First-principles data

CoGe [Pnma]; DFT (r2SCAN); frequency shift per unit pressure of the highest Gamma-point phonon: 3.19 cm⁻¹ per GPa; mode Grüneisen parameter of the highest-frequency zone-center phonon: 1.61; pressure derivative of the highest Raman-active phonon frequency: 3.19 cm⁻¹ per GPa; minimum Grüneisen parameter of zone-center modes above 50 cm⁻¹: 0.51; bulk modulus K under hydrostatic loading: 151 GPa; highest Γ-point phonon frequency without LO–TO splitting: 300 cm⁻¹
Ru2Ir2BeSi2 [Pnma, orthorhombic]; DFT (PBEsol); frequency shift per unit pressure of the highest Gamma-point phonon: 2.93 cm⁻¹ per GPa; mode Grüneisen parameter of the highest-frequency zone-center phonon: 1.84; pressure derivative of the highest Raman-active phonon frequency: 2.93 cm⁻¹ per GPa; minimum Grüneisen parameter of zone-center modes above 50 cm⁻¹: 1.28; bulk modulus K under hydrostatic loading: 274 GPa; highest Γ-point phonon frequency without LO–TO splitting: 436 cm⁻¹